{"formula": "aminated monoclinic HfO2(001) slab (bridging NH2: 3.8 nm⁻², bridging OH: 3.8 nm⁻²) with 5.7 HF nm⁻² adsorbed", "case": "1.05 nm² cell", "xc": "r2SCAN+rVV10", "remark": "a rebuilt layer, which a real surface needn't reach; from a provisional projection; the starting surface has a lower form", "mean ICOHP of the intact back bonds to Hf before the modification (surface O bonded to 1 H of the added atoms) [eV]": -6.40, "mean ICOHP of the intact back bonds to Hf after the modification (surface O bonded to 1 H of the added atoms) [eV]": -4.58}
{"formula": "interstitial H in amorphous In-Ga-Zn oxide (In:Ga:Zn = 1:4:1)", "case": "174-atom sample no. 7, Fermi level at the conduction band minimum, against ½H2", "xc": "HISS", "remark": "a learned potential made the glass; the activation energy is too high, to judge by measurements", "lowest formation energy plus long-range migration barrier (charge +1) [eV]": 0.95}
{"formula": "Ir(111)/bcc Ta(110) CSL heterointerface containing H", "case": "one solute atom per 0.77 nm², matched at 6:5 surface cells, rotated by 19.5°, Ta strained by 0.8% and -1.3%", "xc": "RPBE", "remark": "the same calculation in r2SCAN missed its lab check; an idealized interface, with no sites tried inside the Ta; the conductor would break within itself first", "Rice-Wang change in the work of separation per solute atom (negative if embrittling) (solute on the Ir fracture surface) [eV]": -0.30}
{"formula": "reaction CHCl2I(g) → CHCl2(g) + I(g)", "xc": "B2GP-PLYP-D3(BJ)//ωB97X-D3(BJ)", "remark": "not checked against measurements", "bond dissociation energy at 0 K [eV]": 1.83}